Compound & Space group & System & Functional & Remark & Result \\
\hline
tetragonal Li₂₂PdTe₁₂ & P4̄m2 & double counting: fixed, bands: r2scan, kelvin: 600 & r2SCAN+DMFT at 600 K with a fixed double counting, paramagnetic & - & paramagnetic DMFT band gap 0.0 eV; m*/m_DFT from DMFT 1.10; linear specific-heat coefficient γ (DMFT, per f.u.) 7.0 mJ/(mol K²); largest persistent on-site moment along one axis in the paramagnetic DMFT solution 0.10 μ_B; maximum root-mean-square z component of the instantaneous local moment in DMFT 0.79 μ_B \\
ZrNbN3 & R3c & - & HSE06 & - & theoretical minimum vertical gap between the valence and conduction bands 2.42 eV \\
cubic MnMo₂O₄ & Fd3̄m & - & r2SCAN+U & - & heat of formation -1.98 eV/atom \\
AlVO3 & R3c & - & r2SCAN+U & not an altermagnet & spin polarisation of the current along its most favourable direction 0.00 %; maximum altermagnetic spin splitting 0.00 eV; mean altermagnetic band splitting 0.000 eV \\